Simulation summary

compound, symmetry, system, expt., functional, remark, result
(11-20) ordered In0.8Ga0.2P surface, R3m, 8.3 Å film, -, r²SCAN, -, electron affinity 3.87 eV
Cu1 Sb1 Sr1, P63/mmc, "neutral Cu vacancy (V_Cu), 24-atom cell", -, PBE+D3(BJ), doubtful, density of states within about 0.4 eV of the Fermi level 0.149 states/eV per atom
BP, P-6m2, -, BP (F-43m): density = 2.9 g/cm³, rev-vdW-DF2, -, lattice constant a 3.212 Å; lattice constant c 7.200 Å; density 2.157 g/cm³; mean distance to the nearest neighbour 1.855 Å; mean spacing of the layers 3.600 Å
GeSb2Te4, R-3m, "Mg substituting for Sb, 1 in 8", -, GGA-PBEsol, -, density of states within about 0.4 eV of the Fermi level 0.392 states/eV per atom
Cu2AgTeS3Cl, Cm, -, -, GGA-PBE, -, volume 22.2 Å³/atom
(110) pyrite-type ZnSe2 surface, -, 4.5 Å film, -, HSE, -, calculated band gap 2.02 eV
Nb3 S5 Se1, Cm, -, -, rev-vdW-DF2, -, volume 19.9 Å³/atom
(110) half-Heusler MnNiAs surface, -, 8.0 Å film, -, r²SCAN, -, net moment 1.34 μB/atom